We ran GGA-PBE on trigonal LuF<sub>3</sub> (P-3m1) ((0001) in-plane biaxial strain of -1.2%) and found that its E<sub>strain</sub> is 3.469 meV per atom and its mean in-plane stress (negative in compression) is -2.719 GPa. When a sheet of Bi3Sb3Se2STe6 (+4.5% uniaxial strain in its plane, at right angles to a shortest lattice vector) is calculated with PET-OMAD-S (machine-learned potential), the E<sub>strain</sub> is 6.875 meV per atom and the uniaxial membrane stress (negative in compression) is 1.601 N/m. When tetragonal Pb<sub>3</sub>ZrTi<sub>2</sub>O<sub>9</sub> (P4/mmm) is calculated with SevenNet-0 (machine-learned potential), the ΔH<sub>f</sub> is -2.34 eV per atom. When cubic InRuF<sub>4</sub> (P-43m) is calculated with MACE-MPA-0 (machine-learned potential), the frequency of the lowest Γ-point optical mode (negative values denote imaginary frequencies) is 69.57 cm⁻¹. We ran GGA-PBEsol on orthorhombic Y<sub>2</sub>InN<sub>3</sub> (Immm) and found that its bulk modulus is 169 GPa. Experiment gives TlBiS2 (R-3m) a band gap of 0.4 eV. We ran GGA-PBEsol on rhombohedral TlBiS<sub>2</sub> (R-3m) and found that its calculated bandgap energy is 0.34 eV. When tetragonal double perovskite Sr2CdWO6 is calculated with GGA-PBEsol, the calculated bandgap energy is 3.11 eV. We ran rev-vdW-DF2 on orthorhombic ordered Mg<sub>0.5</sub>Zn<sub>0.5</sub>Te (Amm2) and found that its density of states within about 0.4 eV of the Fermi energy is 0.231 states/eV per atom. When orthorhombic AlB<sub>3</sub>N<sub>4</sub> (Pmm2) (2 GPa) is calculated with PBE0@PBE, the calculated minimum vertical band gap is 5.405 eV. When HfCrN2 (P-6) (on the lattice of HfMoN2) is calculated with r²SCAN, the average nearest-neighbor distance ⟨d<sub>NN</sub>⟩ is 2.050 angstrom and the average first-shell bond length around the Cr site is 2.097 angstrom. We ran LDA (VWN) on orthorhombic LiScBr<sub>4</sub> (Cmmm) (remark: doubtful) and found that its effective mass of electrons is 1.43 mₑ. We ran revPBE on hexagonal ordered NiSe<sub>0.5</sub>Te<sub>0.5</sub> (P-6m2) and found that its density of states within about 0.2 eV of the Fermi energy is 0.659 states/eV per atom and its average v<sub>F</sub> is 4.129 10⁵ m/s.